DFT results

orthorhombic ordered Ti0.5Hf0.5Si2 (F222) by PET-OMAD-S (machine-learned potential) → compression modulus 134 GPa
rock-salt InN (Fm-3m), at the lattice parameters of HfN by GGA-PBE (remark: doubtful) → compression modulus 265 GPa; vs experimental value: InN (rock-salt, Fm-3m): bulk modulus = 163 GPa (high-pressure phase, zero-pressure value, energy-dispersive XRD)